Compound & System & Functional & Remark & Result \\
\hline
Al(dmap) adsorbed on Al/Cu-terminated θ-CuAl2(101) & dmap: 1-dimethylamino-2-propoxide & rev-vdW-DF2 & - & net Bader charge on the adsorbate 0.28 e; work function change on adsorption (one adsorbate per 1.41 nm²) -1.52 eV; highest harmonic wavenumber of the adsorbate 3033 cm-1 \\
MoCl5(ads) on Mo3Si(110) with Si termination and a precoverage of 8.9 Si/nm² & 1.35 nm² cell & rev-vdW-DF2 & it may split as it lands & net Bader charge on the adsorbate -1.45 e; work function change on adsorption 0.73 eV; highest harmonic wavenumber of the adsorbate 377 cm-1 \\